DFT results

Within DFT-r2SCAN, Pt2AuZn (R-3m) is found to have a formation energy per atom of -0.28 eV/atom.

Within r2SCAN+rVV10, orthorhombic SbOF3 (Cmcm, #63) is found to have a formation energy per atom of -2.16 eV/atom.

Within DFT-r2SCAN, CuSc7Cl12 (R-3) is found to have a formation energy per atom of -2.02 eV/atom.

Within DFT-r2SCAN, tetragonal CaRh2Ge2 (I4/mmm, #139) is found to have a formation energy per atom of -0.87 eV/atom.

monoclinic MnH2Se2O8 (P21/c, #14) was studied in r2SCAN+U, where its formation energy per atom equals -1.06 eV/atom.

Within DFT-r2SCAN, hexagonal La5CoPb3 (P63/mcm, #193) is found to have a formation energy per atom of -0.60 eV/atom.

Within r2SCAN+rVV10, rhombohedral Sc2SbTe (R3m, #160) is found to have a formation energy per atom of -1.19 eV/atom.

Within DFT-r2SCAN, Sr2Ag7Sn (P-4m2) is found to have a formation energy per atom of -0.18 eV/atom.

rhombohedral Sc4NiZn2Ga (R-3m, #166) was studied in DFT-r2SCAN, where its formation energy per atom equals -0.49 eV/atom.

Within DFT-r2SCAN, tetragonal Na2MgH4 (I41/acd, #142) is found to have a formation energy per atom of -0.29 eV/atom.

Within r2SCAN+U, tetragonal CuMg30NiO32 (P4/mmm, #123) is found to have a formation energy per atom of -2.91 eV/atom.

monoclinic CuNpI6 (C2/m, #12) was studied in r2SCAN+rVV10, where its formation energy per atom equals -0.70 eV/atom.

monoclinic Pd5Sn (C2/m, #12) was studied in DFT-r2SCAN, where its formation energy per atom equals -0.35 eV/atom.

orthorhombic LaPu2H8 (Immm, #71) was studied in DFT-r2SCAN, where its formation energy per atom equals -0.63 eV/atom.

orthorhombic Ca3Cr2O7 (Cmc21, #36) was studied in r2SCAN+U, where its formation energy per atom equals -2.75 eV/atom.

Within r2SCAN+rVV10, triclinic C5H11Cl2NO2PtS (P1, #1) is found to have a formation energy per atom of -0.45 eV/atom.

Within DFT-r2SCAN, orthorhombic ScIr6Al5 (Immm, #71) is found to have a formation energy per atom of -1.05 eV/atom.

Within DFT-r2SCAN, orthorhombic CrRh6In5 (Cmmm, #65) is found to have a formation energy per atom of -0.46 eV/atom.

hexagonal Sc6RuIn2 (P-62m, #189) was studied in DFT-r2SCAN, where its formation energy per atom equals -0.45 eV/atom.

Within DFT-r2SCAN, monoclinic Rh2Pt4Sb (C2/m, #12) is found to have a formation energy per atom of -0.13 eV/atom.

orthorhombic Zn3Ga2Al3 (Immm, #71) was studied in DFT-r2SCAN, where its formation energy per atom equals 0.07 eV/atom.

Within r2SCAN+rVV10, K3Sm2AcTe6 (C2/m) is found to have a formation energy per atom of -1.70 eV/atom.

Within r2SCAN+rVV10, tetragonal Cs2NbI2Cl4 (I4/mmm, #139) is found to have a formation energy per atom of -1.75 eV/atom.

Cr2FeGeN (Pmm2) was studied in DFT-r2SCAN, where its formation energy per atom equals -0.19 eV/atom.

Within r2SCAN+rVV10, monoclinic RbCaCdBr5 (C2/c, #15) is found to have a formation energy per atom of -1.73 eV/atom.

orthorhombic RbCuPdF5 (Imma, #74) was studied in DFT-r2SCAN, where its formation energy per atom equals -2.01 eV/atom.

cubic MgTaFe4 (F-43m, #216) was studied in DFT-r2SCAN, where its formation energy per atom equals 0.03 eV/atom.

Within DFT-r2SCAN, CaMg4Ag2 (P42/mnm) is found to have a formation energy per atom of -0.18 eV/atom.

Within r2SCAN+rVV10, monoclinic SrSbAs (P21/m, #11) is found to have a formation energy per atom of -0.89 eV/atom.

Within DFT-r2SCAN, WMnIr2 (I4/mmm) is found to have a formation energy per atom of -0.33 eV/atom.

Within r2SCAN+rVV10, monoclinic Ge5SbTe7 (Cm, #8) is found to have a formation energy per atom of -0.02 eV/atom.

monoclinic Hg3H2As2O8 (C2/c, #15) was studied in r2SCAN+rVV10, where its formation energy per atom equals -1.02 eV/atom.